Computed values

With r2SCAN+U, we obtain for ZnNiF6 (P312) a shear modulus μ of 40 GPa and a Young's modulus E of 104 GPa.
Calculations on barium fluosilicate (R-3m) with r2SCAN+rVV10 yield a shear modulus μ of 31 GPa and a Young's modulus E of 81 GPa.
Calculations on ordered Cs0.5Rb0.5N3 (P4/nbm) with r2SCAN yield a shear modulus μ of 8 GPa and a Young's modulus E of 22 GPa.
With r2SCAN, we obtain for SrHgCd (P63/mmc) a shear modulus μ of 16 GPa and a Young's modulus E of 43 GPa.
Calculations on Li2CuTaSe4 (P-42m) with r2SCAN yield a shear modulus μ of 8 GPa and a Young's modulus E of 21 GPa.
Calculations on Cs2NaSbS4 (C2) with r2SCAN+rVV10 yield a shear modulus μ of 5.9 GPa and a Young's modulus E of 15.5 GPa.
Calculations on germanium(II) fluoride (P2_12_12_1) with r2SCAN yield a shear modulus μ of 7 GPa and a Young's modulus E of 17 GPa.
Calculations on Mg2Rh5SiB2 (P4/mbm) with r2SCAN yield a shear modulus μ of 106.6 GPa and a Young's modulus E of 275 GPa.